First-principles data

BeZnSi2P4 (I-4) / HSE06 / hole Fermi surface complexity factor (HSE06): 2.5 / smallest eigenvalue of the HSE06 hole effective mass tensor: 0.52 m_e / HSE06-calculated hole mass m_h along the highest-mass direction: 0.54 m_e / minimum vertical separation between the two highest valence bands near the VBM (HSE06): 0.01 eV / assured HSE06 complexity factor for holes: 2.5 / assured HSE06 hole DOS effective mass: 0.99 m_e
Cd1 Cu2 S2 Sn1 Te2 (#5) / HSE06 / calculated energy gap: 0.91 eV
ordered GeTe0.5Se0.5 (#166) / HSE06 / calculated minimum direct band gap: 0.53 eV / calculated band-gap energy (incl. SOC): 0.43 eV
Ag2 Cd1 S4 Si1 (#121), (001) surface plane / r2SCAN+rVV10 / surface energy per unit area: 0.47 J/m²